Simulation summary

1. Ba6As2NSe (space group P21/c): r2SCAN+rVV10 net magnetic moment 0.1 μB/atom